{"formula": "a-In-Zn-O (cation ratio In:Zn = 1:5)", "case": "O atom (bonded to 4 Zn; 3.83 Å from the defect) at an O vacancy (charge +2; the missing O was bonded to 4 Zn; nearest metals Zn at 2.1 Å, Zn at 2.4 Å, Zn at 2.5 Å, Zn at 3.1 Å and Zn at 3.2 Å)", "xc": "LAK on r2SCAN geometries", "remark": "such values missed their lab check; a learned potential made the glass; includes a lasting rearrangement of the glass", "¹⁷O quadrupole coupling constant (C_Q) [MHz]": 1.20}
{"formula": "pristine (100) face of ZrN", "case": "ordered monolayer of the carboxylic acid C19H38O2 (R-COOH → RCOO* + ½ H2, R = octadecyl), 3.18 molecules/nm², 1 per cell", "xc": "BEEF-vdW on rev-vdW-DF2 geometries", "remark": "not checked against measurements", "ΔE_rxn per molecule (vs uncoated surface + gas, negative if favourable) [eV]": -3.79, "work function of the unfunctionalized surface [eV]": 2.71}
{"formula": "amorphous Ga-Zn oxide (Ga:Zn = 1:2)", "case": "O atom (bonded to 3 Ga and 1 Zn at 1.88 to 2.12 Å), defect-free, quenched sample 4", "xc": "r²SCAN", "remark": "such values missed their lab check; a learned potential made the glass", "¹⁷O quadrupole coupling constant (C_Q) [MHz]": 2.89, "EFG asymmetry parameter η": 0.53}
{"formula": "V2N", "sg": "P-31m, No. 162", "case": "Os substituting for vanadium (Os_V)", "xc": "RPBE on r2SCAN geometries", "remark": "not checked against measurements", "solution energy of Os relative to bulk Os and bulk V [eV]": 2.38}
{"formula": "Si-O bond cleavage in Si(OH)2-O of ring Si(OH)2O(SiH2O)3 by HF in water (SiO2 cluster model)", "case": "3 additional explicit water molecules, 1 M etchant, associative mechanism", "xc": "ωB97M-V/SMD//B3LYP-D4", "remark": "this method missed its lab check; in ωB97M-V/SMD it lies below a neighboring minimum, so is no barrier from that side", "Gibbs energy ΔG of transition state 2 (transfer of hydrogen) relative to the infinitely separated reactants at 25 °C [kJ/mol]": 31.1}
{"formula": "amorphous WO3 network", "case": "reaction W-O + HBr → W-Br + H-O of one molecule with one W-O bond, at one 1.7 Å bond picked for a low transition state, with the attacked W bonded to 5 O, and the leaving O to 1 W, with the molecule beside it, before it reacts", "xc": "r2SCAN+rVV10", "remark": "a learned potential made the glass; its cells are open ones, with large voids", "Bader charge on W at the site of attack [e]": 2.98, "Bader charge q(O) of the leaving atom [e]": -0.80, "atoms-in-molecules (AIM) net charge of the molecule's bromine [e]": -0.05, "AIM charge on the hydrogen atom being transferred [e]": 0.15}
{"formula": "reaction Al(C2H5)2(Cp)* → Al(C2H5)(Cp)* + C2H5* on Al-terminated NiAl(100)", "xc": "RPBE//rev-vdW-DF2", "remark": "this method puts whole depositions too far uphill; an adsorbate's ring lies on the surface, and has nearly left its metal", "surface reaction energy ΔE, each adsorbate in its own cell [eV]": -0.51}
{"formula": "amorphous SiO2 with 4.1 OH per nm²", "case": "band of the skeletal bend at Si bonded to C and three O (mixed with the symmetric Si-O stretch of O bonded to two Si; the higher in wavenumber of 2 such; one mode per cell) at the reacting site after the step O-H* + SiPh(OMe)3 → O-SiPh(OMe)2* + MeOH, 1.5 nm² cell", "xc": "r2SCAN+rVV10", "remark": "not checked against measurements; one small patch, and a learned potential made the glass; the product may have lower forms; less sure, as it couples to atoms that were held", "IIR per cell (E ⊥ surface) [km/mol]": 15}
{"formula": "gas-phase reaction AlH2(Me-amd) → AlH(CH3NC(CH2)NCH3) + H2", "case": "Me-amd: N,N'-dimethylacetamidinate", "xc": "PBE0-D3(BJ)", "remark": "the same calculation in ωB97M-V missed its lab check on main-group barriers", "single-step activation entropy at 298 K and 1 bar [J/(mol K)]": -36}
{"formula": "Si(111), with one H on each top Si atom, after 7.8 exchanges per nm² of H for Cl", "case": "one impact of a neutral 25 eV Ar atom, incident along the normal, on a line that passes 1.72 Å from Cl 2.1 Å above the top and 1.72 Å from Si at the top, slab at 0 K", "xc": "PBEsol molecular dynamics", "remark": "not checked against measurements; one trajectory, not a mean", "max. Ar depth relative to the highest host atom (positive below, negative above) [Å]": 2.45, "max. target-atom recoil energy [eV]": 3.93}
{"formula": "H transfer to the surface (SiH2Cl2* → SiHCl2* + H*) on the Si-terminated NbSi2(10-12) slab with a preadsorbed Br layer of 6.5 atoms nm⁻²", "case": "1.53 nm² of surface per periodic cell", "xc": "rev-vdW-DF2", "remark": "this method missed its lab check on clean surfaces' barriers; the surface itself rearranges; an adsorbed state may be short-lived; the layer rearranges into a higher form than its reference, and a lower one may exist", "activation energy from the adsorbed reactant [eV]": 1.08}
{"formula": "Ga3AlP4", "sg": "P-43m, No. 215", "case": "Sc substituting for Al (Sc_Al), ordered alloy", "xc": "r2SCAN with HSE06 band edges", "only stable charge state [e]": 0.00}
{"formula": "amorphous In-Zn oxide (In:Zn = 5:1)", "case": "Zn atom (bonded to 4 O; 3.56 Å from the defect) at an O vacancy holding two H (charge 0; as two H on metals; the missing O was bonded to 2 In and 1 Zn; nearest metals Zn at 1.9 Å, In at 2.2 Å, In at 2.4 Å, Zn at 3.2 Å and In at 3.4 Å)", "xc": "HSE06 on r2SCAN geometries", "remark": "such values missed their lab check; a learned potential made the glass; the structure isn't a minimum in HSE06", "C_Q(⁶⁷Zn) [MHz]": -15.7}
{"formula": "gas-phase dissociative electron attachment e⁻ + Co(CO)(NO)(thf) → Co(CO)(thf) + NO⁻", "case": "thf: tetrahydrofuran", "xc": "B2GP-PLYP-D3(BJ)//ωB97X-D3(BJ)", "remark": "not checked against measurements; spin-contaminated; an electronic state is unsure", "thermochemical threshold Eth(0 K) [eV]": 1.47}
{"formula": "near-interfacial H_i defect in the a-HfO2/single-layer WS2 heterostructure", "case": "distance to interface 1 = 4.3 Å, in a-HfO2, local coordination 1 Hf + 1 O at q = +1, 2 Hf at q = -1", "xc": "r2SCAN+rVV10", "remark": "one site in one model; its depth differs with its charge; the same calculation in HSE06 missed its lab check", "disproportionation energy U_eff for 2 D^q → D^(q+1) + D^(q−1), q = 0 [eV]": -3.59}
{"formula": "N vacancy near the Si3N4/GaN interface, polar faces of GaN", "case": "interface 2, GaN (000-1) (N face)/amorphous Si3N4, d = 1.8 Å into the Si3N4, site bonded to 3 Si atoms", "xc": "r²SCAN", "remark": "one site in one model; the same calculation in HSE06 missed its lab check", "(+2/+1) charge transition level above the VBM of GaN [eV]": 1.05, "(+1/-1) charge transition level above the VBM of GaN [eV]": 1.85}
{"formula": "Pca21 ZrO2 with N replacing 1.56% of the anions and Cl replacing 1.56% of the anions", "case": "Zr32O62NCl cell at its equilibrium lattice parameters", "xc": "r²SCAN", "remark": "not checked against measurements", "B_VRH [GPa]": 198, "GH [GPa]": 103}
{"formula": "an O vacancy near the interface of GeO2 on Ge(110)", "case": "5.2 Å into the amorphous GeO2 from interface 1, at a site bonded to 2 Ge", "xc": "HSE06", "remark": "one site in one model; one charge is only metastable; this method missed its lab check; includes rebonding", "configuration coordinate displacement ΔQ for the +2/+1 transition [amu^½ Å]": 18.8}
{"formula": "Cu", "sg": "Fm-3m, No. 225", "case": "ordered substitutional alloy with Pd occupying 1/16 of the Cu sites, neutral Cu15Pd cell with Im-3m symmetry, [110] tension, lateral contraction and shears free to relax", "xc": "PBEsol", "remark": "not checked against measurements; earlier instabilities weren't tested; too small to tell from the k-mesh's error", "change in ideal tensile strength relative to the pure host [%]": -1.9}
{"formula": "cluster of 5 iron atoms on an octahedrally coordinated (1T) HfS2 monolayer", "case": "lowest-energy structure found, unreacted with the surface", "xc": "rev-vdW-DF2", "remark": "the same calculation in r2SCAN+rVV10 missed its lab check; a cluster reacted with the surface in this method; the flat form isn't level", "energy released per atom when isolated adatoms aggregate into the cluster (positive if exothermic) [eV]": -0.32, "dissociation energy for loss of one atom as an isolated adatom [eV]": -0.62, "energy per atom relative to the bulk metal [eV]": 1.47, "E_bind per atom, free-atom reference (positive = stable) [eV]": 3.56}
{"formula": "H interstitial near SiO2 on both polar faces of GaN", "case": "1.6 Å into the amorphous SiO2 from interface 1, the Ga face, (0001), of GaN against SiO2, bonded to 1 O at charge +1, bonded to 1 Ga at charge -1", "xc": "HSE06", "remark": "one site in one model; this method missed its lab check; includes rebonding", "configuration coordinate displacement ΔQ for the +1/-1 transition [amu^½ Å]": 5.9}
{"formula": "Zn4SeS3", "sg": "P-43m, No. 215", "case": "Fe at an interstitial site (Fe_i), chemically ordered alloy, elemental reservoirs (Δμi = 0 for all species)", "xc": "r2SCAN with HSE06 band edges", "remark": "a lower state may be missing; not checked against measurements", "defect formation energy E^f for a mid-gap Fermi level [eV]": 2.35, "most stable charge state with the Fermi level at midgap [e]": 1}
{"formula": "vdW stack of 6 MoS2 monolayers in AbA/BcB/CaC/AbA/BcB/CaC registry", "case": "anion positions in capital letters, lowest atomic plane first", "xc": "optB86b-vdW", "remark": "not checked against measurements; this method probably binds layers somewhat too strongly", "interlayer binding energy per unit area per interface [meV Å⁻²]": 25.24}
{"formula": "β-Si3N4(0001) (6.0 NH2/nm², 6.0 NH/nm²)", "case": "Cl atom (in BClH3N2; bonded to B; accepting an H bond from N) of the adsorbed product of the step N-BCl2* + N2H4 → N-BCl(NHNH2)* + HCl (earlier: BCl3 binds at N-H and loses Cl as HCl), adsorbate coverage of 0.67 per nm²", "xc": "PBEsol ΔSCF on r2SCAN+rVV10 geometries", "remark": "its lab check passed, but had no case like this; the product may have lower forms", "Cl 2p3/2 core-level binding energy (CLBE, from the surface's pre-adsorption vacuum level, aligned to one measured peak) [eV]": 203.87}